Calculated properties

ZrSi2-type hafnium disilicide (0 0 1) surface, 3.6 Å film by DFT (r2SCAN) => work function Φ 4.35 eV; vs measured: HfSi2 (Cmcm): work function 4.51 eV (298 K)
Mg₄OF₆ (P4₂/nmc, tetragonal) by SevenNet-0 (machine-learned potential) => C44 18.14 GPa, Poisson's ratio (Voigt–Reuss–Hill average) 0.314, longitudinal wave speed cL in a polycrystal 6.326 km s⁻¹, speed of sound (shear waves, polycrystal) 3.296 km s⁻¹, Debye characteristic temperature from elastic data 497.9 K